DFT results

RPBE//r²SCAN+rVV10 run on H/Ge(110) at a coverage of one H on every top-layer Ge atom, etch step (*Ge)(*GeH)2GeH + HCl(g) → (*Ge)(*GeH)2GeCl + H2(g) (HCl replacing H), cell area 1.36 nm² (remark: r2SCAN+rVV10 missed its lab check on barriers; a state may be no true minimum) finished: ΔE‡_rev (adsorbed products → TS) = 1.95 eV
PBEsol on r²SCAN+rVV10 geometries run on a free-standing (001) film of 6 cation layers cut from tetragonal (P42/nmc) ZrO2, indexed on a 3.6 × 3.6 × 5.2 Å cell, with 4 H2O taken up on each face per 26 Å² cell (remark: not checked against measurements; it may have no barrier to the lower form; only metastable) finished: energy measured from the monoclinic (P21/c) bulk and a reservoir of free H₂O at 0 K = -189.5 meV per cation
LAK on r²SCAN geometries run on amorphous In-Zn oxide (In:Zn = 1:3), O atom (bonded to 2 In and 2 Zn; 2.80 Å from the defect) at an O vacancy (charge +2; the missing O was bonded to 1 In and 4 Zn; nearest metals Zn at 2.0 Å, Zn at 2.0 Å, In at 2.3 Å, Zn at 2.8 Å and Zn at 2.9 Å) (remark: such values missed their lab check; a learned potential made the glass) finished: ¹⁷O NMR quadrupolar coupling parameter C_Q = 2.27 MHz
ωB97M-V//r²SCAN+rVV10 run on α-AlF₃(01-12) carrying one AlF₃ adspecies, reaction Al* + 3 F* + 2 SiH4(g) → AlH2F(g) + 2 SiH3F(g) at the added Al atom (originally bonded to 5 F), 1.92 nm² supercell (remark: r2SCAN+rVV10 missed its lab check on which materials etch) finished: overall reaction energy, normalised to the number of atoms removed = 4.37 eV
DFT-HSE06 run on bixbyite In₂O₃ (space group #206), Hᵢ–Zn_In complex, charge +1, spin 1/2, on the In site with 6 O at a mean 2.19 Å, about C1 symmetry, nucleus: O with 4 In at 2.14 to 2.29 Å, 2.66 Å from the atom with the most spin finished: isotropic ¹⁷O HFCC = -12.4 MHz, uniaxial hyperfine constant b of the oxygen-17 nucleus (A∥ = a + 2b) = -15.9 MHz, CQ(¹⁷O) = -1.33 MHz, nuclear quadrupole coupling asymmetry η = 0.33, spin density integrated over the atom's Voronoi cell = 0.089 electrons, atomic s spin population ρs (PAW sphere) = 0.002 electrons
B3LYP-D4/C-PCM run on the second intermediate in the aqueous cleavage of the Si-N bond of Si(NH2)2(OH)-NHSiH3 (a cluster model of silicon nitride) by HO2⁻ (keeping its O-O bond), 3 further explicit waters, etchant at 1 mol/L, associative path; at this point: adduct finished: Si-N bond distance (bond to the leaving group) = 1.961 Å
DFT (LDA) run on Ga/Ta co-substituted Pca2₁ Hf₀.₅Zr₀.₅O₂ (Ga on 3.12% of cation sites, Ta on 3.12% of cation sites), 0 GPa, Hf₁₅Zr₁₅GaTaO₆₄ quasirandom supercell, single configuration, single domain, 1-axis on the long axis, 3-axis on the polarization vector as defined from cubic fluorite (remark: not checked against measurements) finished: elastic stiffness constant C44 = 87 GPa, elastic stiffness constant C55 = 93 GPa, elastic stiffness constant C66 = 130 GPa
transition-state theory on ωB97M-V//r²SCAN+rVV10 with a CCSD(T) cluster correction run on (101)-oriented SiO₂ in the α-cristobalite phase with a surface NH₂ concentration of 4.9/nm², reaction N-H* + AlCl3 → N-AlCl2* + HCl (first ligand exchange), 1.63 nm² supercell (remark: r2SCAN+rVV10 missed its lab check on barriers; a higher saddle may lie on the way; the products lie above the transition state; the surface is metastable, as it has a lower form) finished: log10 of the rate constant in s⁻¹ from the adsorbed state at 100 °C = -4.0, log10 of the rate constant in s⁻¹ from the adsorbed state at 200 °C = -0.7, log10 of the rate constant in s⁻¹ from the adsorbed state at 300 °C = 1.5, log10 of the rate constant in s⁻¹ from the adsorbed state at 400 °C = 3.0